Calculated properties

| Formula | Symmetry | Theory | Result |
|---|---|---|---|
| RbCd3V3O11 | P21/c, monoclinic | r2SCAN | avg. Bader vol. (Rb) 23.9 Å3; avg. Bader vol. (Cd) 14.4 Å3; avg. Bader vol. (V) 7.5 Å3; avg. Bader vol. (O) 15.1 Å3 |
| CrMnPd14 | P4/mmm | r2SCAN | avg. Bader vol. (Cr) 10.5 Å3; avg. Bader vol. (Mn) 10.6 Å3; avg. Bader vol. (Pd) 15.5 Å3 |
| SrCa4S5 | C2/m | r2SCAN | avg. Bader vol. (Sr) 18.0 Å3; avg. Bader vol. (Ca) 13.5 Å3; avg. Bader vol. (S) 33.6 Å3 |
| ZnSeF | C2, monoclinic | r2SCAN | avg. Bader vol. (Zn) 13.4 Å3; avg. Bader vol. (Se) 32.4 Å3; avg. Bader vol. (F) 17.0 Å3 |
| Cs2Hf(BO3)2 | R-3m, rhombohedral | r2SCAN+rVV10 | avg. Bader vol. (Cs) 30.4 Å3; avg. Bader vol. (Hf) 10.0 Å3; avg. Bader vol. (B) 1.7 Å3; avg. Bader vol. (O) 15.5 Å3 |
| Na2CdTiF8 | Cmmm, orthorhombic | r2SCAN | avg. Bader vol. (Na) 8.1 Å3; avg. Bader vol. (Cd) 16.2 Å3; avg. Bader vol. (Ti) 6.5 Å3; avg. Bader vol. (F) 16.2 Å3 |
| Sr2CuMnO3S | P4/nmm, tetragonal | r2SCAN | avg. Bader vol. (Sr) 16.3 Å3; avg. Bader vol. (Cu) 12.4 Å3; avg. Bader vol. (Mn) 8.5 Å3; avg. Bader vol. (O) 13.6 Å3; avg. Bader vol. (S) 23.0 Å3 |
| ScIn2Sn | P4/mmm, tetragonal | r2SCAN | avg. Bader vol. (Sc) 13.3 Å3; avg. Bader vol. (In) 25.3 Å3; avg. Bader vol. (Sn) 29.0 Å3 |
| AuIn5Te8 | C2, monoclinic | r2SCAN+rVV10 | avg. Bader vol. (Au) 29.4 Å3; avg. Bader vol. (In) 24.7 Å3; avg. Bader vol. (Te) 41.6 Å3 |
| SrCaIr2 | Amm2, orthorhombic | r2SCAN | avg. Bader vol. (Sr) 20.4 Å3; avg. Bader vol. (Ca) 15.8 Å3; avg. Bader vol. (Ir) 34.6 Å3 |
| NaTlThCl6 | P-31c, trigonal | r2SCAN+rVV10 | avg. Bader vol. (Na) 9.1 Å3; avg. Bader vol. (Tl) 32.8 Å3; avg. Bader vol. (Th) 20.2 Å3; avg. Bader vol. (Cl) 36.3 Å3 |
| VCoNi | Cmcm | r2SCAN | avg. Bader vol. (V) 9.4 Å3; avg. Bader vol. (Co) 12.7 Å3; avg. Bader vol. (Ni) 11.9 Å3 |